First-principles data

PET-MAD-S 1.6+D3(BJ) (machine-learned potential) gives a Sn-for-In substitution (Sn_In) in yttrium scandium indium nitride Y2ScInN4 (C2/m, no. 12) (1 in 4) a substitution energy of 0.38 eV.
DFT-PBEsol predicts that Ga substituting for Cu in stannite Cu2ZnGeSe4 (I-42m) (1 in 8) has a substitution energy of 0.45 eV.
DFT (r2SCAN) predicts that a Ru-for-Co substitution (Ru_Co) (site 1 of 2) in intermetallic Co2NiCuAl4 (Pmm2, no. 25) (1 in 8) has a substitution energy of -0.61 eV.
DFT (LDA) gives a Cl-for-Te substitution (Cl_Te) in zinc blende beryllium telluride (1 in 27) (remark: doubtful: it includes the strain energy of another functional's geometry) a substitution energy of 0.87 eV.
SevenNet-l3i5 (machine-learned potential) predicts that a Co-for-Ru substitution (Co_Ru) in intermetallic LaYRuPd (F-43m, no. 216) (1 in 8) has a substitution energy of 0.39 eV.
PET-OMat-S (machine-learned potential) gives a Mn-for-Ta substitution (Mn_Ta) in tantalum phosphide (I41md, no. 109) (1 in 18) a substitution energy of 1.58 eV.
DFT-PBEsol predicts that a Cr-for-Zn substitution (Cr_Zn) (4-fold site) in zinc molybdenum oxide Zn2Mo3O8 (P63mc, no. 186) (1 in 4) (remark: doubtful: this method may have relaxed the cell to another structure than the given one) has a substitution energy of 0.67 eV.
DFT-PBEsol gives a Cd-for-Al substitution (Cd_Al) in lithium copper aluminum selenide LiCuAl2Se4 (I-42m, no. 121) (1 in 8) a substitution energy of 1.50 eV.
hybrid DFT (HSE06) predicts that an Ir-for-Si substitution (Ir_Si) in tantalum disilicide (P3212, no. 153) (1 in 18) has a substitution energy of 1.10 eV.
MACE-MPA-0 (machine-learned potential) gives a Sc-for-Ni substitution (Sc_Ni) in CaF2-type nickel disilicide (1 in 8) a substitution energy of 1.85 eV.
DFT (r2SCAN) predicts that P substituting for O in delafossite CuInO2 (R-3m) (1 in 14) has a substitution energy of 4.82 eV.
DFT-PBEsol predicts that an Al-for-Ge substitution (Al_Ge) in tantalum niobium germanide TaNb2Ge2 (P4/mbm, no. 127) (1 in 12) has a substitution energy of 0.21 eV.
PET-OMAD-S (machine-learned potential) predicts that a Sb-for-Zn substitution (Sb_Zn) (next to 1 Se and 3 Te) in Zn2SeTe (P3m1, no. 156) (1 in 18) has a substitution energy of 2.34 eV.
hybrid DFT (HSE06) gives a P-for-As substitution (P_As) (site 1 of 2) in Sc4As3Te (P63/mmc, no. 194) (1 in 18) a substitution energy of -0.20 eV.
DFT-PBEsol gives a P-for-N substitution (P_N) (3-fold site) in BaN3Cl (P21/m, no. 11) (1 in 18) (remark: doubtful: it relaxed to a cell whose proportions differ from the given one's by over 8%) a substitution energy of 1.13 eV.
DFT (r2SCAN) gives a Mn-for-Nb substitution (Mn_Nb) (site 2 of 2) in aluminum niobium carbide Al4Nb3C6 (R-3m, no. 166) (1 in 12) (remark: doubtful) a substitution energy of 2.12 eV.
DFT (r2SCAN) gives a W-for-Mn substitution (W_Mn) in intermetallic CrMnFeGa (F-43m, no. 216) (1 in 8) (remark: doubtful: it includes the strain energy of another functional's geometry) a substitution energy of 1.20 eV.
hybrid DFT (HSE06) predicts that a Lu-for-Sc substitution (Lu_Sc) in scandium copper oxide ScCu2O4 (C2/c, no. 15) (1 in 4) has a substitution energy of -0.34 eV.
DFT (r2SCAN) gives P substituting for O (4-fold site) in Ba4Ta2O9 (P63/m) (1 in 18) a substitution energy of 5.28 eV.
DFT-PBEsol gives Nb substituting for Pu in SrPuO4 (R-3m) (1 in 4) a substitution energy of 1.71 eV.
r²SCAN+D3(BJ)-ATM gives a Ta-for-W substitution (Ta_W) (site 2 of 2) in tungsten titanium molybdenum selenide W2TiMoSe8 (Cm, no. 8) (1 in 4) (remark: doubtful: it includes the strain energy of another functional's geometry) a substitution energy of -0.87 eV.
BEEF-vdW gives a Ga-for-Ge substitution (Ga_Ge) (site 5 of 5) in Ge5Si (P-1, no. 2) (1 in 20) a substitution energy of 0.17 eV.
PET-OMat-S (machine-learned potential) gives a Pd-for-Ta substitution (Pd_Ta) in intermetallic TaCo2 (Fd-3m, no. 227) (1 in 8) a substitution energy of 0.08 eV.
r²SCAN+D3(BJ)-ATM predicts that a Ta-for-Hf substitution (Ta_Hf) in intermetallic HfZr2Cu (P4/mmm, no. 123) (1 in 8) has a substitution energy of 0.38 eV.
vdW-DF2 gives P substituting for O in MoO2 (Fm-3m) (1 in 32) (remark: doubtful: it includes the strain energy of another functional's geometry) a substitution energy of 6.32 eV.
r²SCAN+rVV10 gives Se substituting for Te (site 2 of 2) in RbScTe2 (R3m) (1 in 14) (remark: doubtful: it includes the strain energy of another functional's geometry) a substitution energy of -0.62 eV.
hybrid DFT (HSE06) gives a Hf-for-Cu substitution (Hf_Cu) in barium copper oxide Ba2CuO3 (Immm, no. 71) (1 in 5) a substitution energy of -6.50 eV.
DFT (r2SCAN) predicts that a Se-for-Si substitution (Se_Si) (6-fold site) in benitoite-type BaSi4O9 (1 in 8) has a substitution energy of 8.63 eV.
DFT (r2SCAN) gives Si substituting for Ga (site 3 of 3) in ScCu4Ga3O8 (P2/m) (1 in 6) a substitution energy of 0.40 eV.
DFT-PBEsol predicts that S substituting for O in Ra2YOsO6 (Fm-3m) (1 in 18) (remark: not the ground state; doubtful) has a substitution energy of 3.04 eV.
hybrid DFT (HSE06) predicts that a Zr-for-Sc substitution (Zr_Sc) (site 2 of 3) in Sc3HfC2Sb2 (P3m1, no. 156) (1 in 12) has a substitution energy of -0.06 eV.
DFT-PBEsol gives a Zn-for-Pd substitution (Zn_Pd) in intermetallic La4PdAg3 (P4/mmm, no. 123) (1 in 4) a substitution energy of 0.78 eV.